DFT results

According to r2SCAN, MgO₄SiZn in Pmc2₁ has a lattice parameter a of 2.794 Å, a b-axis lattice constant of 4.964 Å and a lattice parameter c of 9.096 Å. According to r2SCAN, Ta3Nb3AsP5 in P1 has a lattice parameter a of 3.345 Å, a b-axis lattice constant of 3.356 Å and a lattice parameter c of 17.40 Å.